Crystal	Symmetry	System	experiment	Functional	Remark	Result
Co₃Hf₂Si₄	P2₁/c	neutral Co on the Hf site, 36-atom cell	-	DFT-PBEsol	-	average outward displacement of the defect's nearest neighbors -0.020 Å; maximum change in position of a host atom 0.257 Å
ZnSbI	Cmcm	neutral I on the Zn site, 30-atom cell	-	r2SCAN+D3(BJ)	-	theoretical largest gap near E_F 0.874 eV; theoretical energy separation between the highest filled and lowest empty states 0.000 eV
PtBaAs₂O₈	C2/m	Sb incorporated on the As sublattice, 1 in 6	-	DFT-HSE06	-	unit-cell parameter a 8.288 Å; b-axis length 5.464 Å; lattice constant c 7.911 Å; mean dopant-site bond length (CN = 4) 1.873 Å; relative change in volume per atom 1.685 %
YSiTe₃	-	neutral Si on the Te site in a sheet, 40-atom cell	-	HISS	-	ionization potential (IP) 6.4 eV
Al₆FeY₂	Fm3̄m	-	-	MACE-MPA-0 (machine-learned potential)	-	bulk modulus 83 GPa
MgCuSi	P31m	neutral Mg-on-Si antisite (next to 3 Cu and 6 Mg), 27-atom cell, from the pure elements	-	SevenNet-l3i5 (machine-learned potential)	-	E_form 0.9 eV
(112̄0)-oriented Ga₃CuSc₂ surface	P3m1	10.5 Å film	-	DFT-r2SCAN	-	theoretical band gap 0.0 eV
CrW	-	(001)-oriented slab, about 13 Å thick ({110} on the underlying cubic axes), with V for the outermost Cr	-	DFT-r2SCAN	-	electronic density of states near the Fermi level (within about 0.2 eV) 0.708 states/eV per atom
In₄CuMg	I4/mcm	neutral vacant In site, 24-atom cell	-	DFT-PBEsol	-	electronic density of states near the Fermi level (within about 0.4 eV) 0.381 states/eV per atom
ordered WS₁.₅Te₀.₅	P2/m	2D form, 2 layers	-	HSE06+D3	-	ionization potential (IP) 6.1 eV
V4Ni5	I4/mmm	Zn substituting for Ni (next to 8 Ni and 4 V), 1 in 15	-	DFT-r2SCAN	-	unit-cell parameter a 8.017 Å; lattice constant c 3.259 Å; mean dopant-site bond length (CN = 12) 2.548 Å; relative change in volume per atom 0.965 %
1T-TaS2	P-3m1	Zn substituting for Ta, 25% Zn	-	r2SCAN+D3(BJ)	-	unit-cell parameter a 3.455 Å; lattice constant c 5.780 Å; mean dopant-site bond length (CN = 6) 2.485 Å; relative change in volume per atom 3.124 %
NaCl-type BiLu	-	-	-	DFT-PBEsol	-	electronic density of states near the Fermi level (within about 0.4 eV) 0.170 states/eV per atom
Nb4Al2CN	P-3m1	Bi substituting for Nb (next to 3 C), 1 in 16	-	DFT (LDA)	doubtful: it includes the strain energy of another functional's geometry	energy of substitution 5.6 eV
Pd₂ZrMg	P4/mmm	neutral vacant Pd site, 32-atom cell, from the pure elements	-	DFT-HSE06	doubtful: it includes the strain energy of another functional's geometry	E_form 2.2 eV
CaRbCO₃F	P6̄m2	-	-	DFT-HSE06	-	unit-cell parameter a 5.170 Å; lattice constant c 4.593 Å; theoretical density 3.195 g/cc; average nearest-neighbor distance 1.795 Å; smallest interatomic separation 1.279 Å
Si4C3Sn	R3m	(11-20) surface, 8.3 Å film	-	DFT-PBEsol	-	specific surface energy 1.4 J/m^2
layered hexagonal MoMgN₂	-	La incorporated on the Mo sublattice, 1 in 8	-	DD-PBE0	doubtful: the moment doesn't fit the electron count, so bands are partly filled on this k-mesh	net spin magnetisation per cell 2.333 μ_B; max. atomic spin moment m_s 0.470 μ_B
Sn₂TaBa₃O₉	P4/mmm	N incorporated on the O sublattice (site 4 of 4), 1 in 18	-	DFT-PBEsol	-	electronic density of states near the Fermi level (within about 0.4 eV) 0.044 states/eV per atom
Sn₄P₇N	R3	-	-	MACE-MPA-0 (machine-learned potential)	-	enthalpy of formation 0.1 eV/atom
(100)-oriented ordered Mg₀.₄Zn₀.₆S surface	I4̄m2	3.9 Å film	-	DFT-r2SCAN	-	specific surface energy 0.5 J/m^2
AgNi₄La₂P₃	P4̄m2	neutral Ni self-interstitial, 30-atom cell	-	PBEsol+DMFT	-	maximum long-time d-shell magnetic moment in the paramagnetic phase 0.073 μ_B; largest instantaneous d-shell magnetic moment 0.999 μ_B
AlAsO₄	Cmmm	-	AlAsO4 (trigonal, P3121): density = 3.359 g/cm³	DFT-r2SCAN	-	unit-cell parameter a 5.993 Å; b-axis length 6.338 Å; lattice constant c 2.827 Å; theoretical density 5.130 g/cc; average nearest-neighbor distance 1.826 Å; smallest interatomic separation 1.796 Å
Ta5W4Pt	P4/mmm	-	-	EAM (force field)	-	volume per atom 17 Å3/atom